Crystal; Symmetry; Method; Magnetic moment [μB/atom]
IrNaKCl6; P-31c; r2SCAN+rVV10; 0.0
Nb2Co2Ni; Immm; r2SCAN meta-GGA; 0.0
Y4Co4In; C2/m; r2SCAN meta-GGA; 0.0
TiV7; R-3m; r2SCAN meta-GGA; 0.0
Au2PdV; P21/m; r2SCAN meta-GGA; 0.0
MnFeB; Cmcm; r2SCAN meta-GGA; 1.5
Y6ZnIn; I4/mmm; r2SCAN meta-GGA; 0.0
AuFeSrP; P4/nmm; r2SCAN meta-GGA; 0.0
WCrRuPt; Pmmm; r2SCAN meta-GGA; 0.0
Co3Mn2Ge; P-3m1; r2SCAN meta-GGA; 1.5
IrRhO4; I41md; r2SCAN meta-GGA; 0.0
LaZrOSe2; C2/m; r2SCAN meta-GGA; 0.0
C10H14MnO12; C2/c; r2SCAN+U+rVV10; 0.1
Nb4SrSe8; C2/m; r2SCAN+rVV10; 0.0
Ba4Ir2CuZn; P-6m2; r2SCAN+rVV10; 0.0
C12H14N2NiO4; C2/c; r2SCAN+rVV10; 0.0
chalconatronite (Na2Cu(CO3)2·3H2O); -; r2SCAN+U+rVV10; 0.1
C6H18Cl2N18NiO4; P3; r2SCAN+rVV10; 0.0
GdRbSe2; P63/mmc; r2SCAN+rVV10; 0.0
MnNp2Cl8; C2/m; r2SCAN+U+rVV10; 0.0
FeNaP2O7-II; -; r2SCAN+U; 0.0
Au5Cu6Mn; Immm; r2SCAN meta-GGA; 0.3
AgMnSe2O8; P-1; r2SCAN meta-GGA; 0.0
K3Mn2Cl7; I4/mmm; r2SCAN+U+rVV10; 0.0